{"compound": "trigonal Ti5V3Al2N6", "space_group": "P3m1", "system": "substitutional Mn on the vanadium site (site 1 of 3), 11.1% Mn", "method": "TASK", "remark": "doubtful", "DOS spin polarization near E_F [%]": 9.48, "net spin magnetization integrated over the cell [μ_B]": 6.162, "largest single-site spin moment (m_max) [μ_B]": 4.103}
{"compound": "cubic Sc2PdAg", "space_group": "Fm-3m", "system": "(110) surface, 4.7 Å film", "method": "AM05", "DOS within ~0.2 eV of E_F [states/eV per atom]": 0.917}
{"compound": "In2Al4As3Sb3", "space_group": "P3m1", "system": "neutral Sb-on-In antisite (next to 4 As), 48-atom cell, from the pure elements", "method": "DFT-LDA", "remark": "doubtful: it includes the strain energy of another functional's geometry", "ΔE_f [eV]": 1.69}
{"compound": "LaCePt8In2", "space_group": "P-4m2", "method": "MACE-MPA-0 (machine-learned potential)", "cell volume per atom [A^3/atom]": 19.1}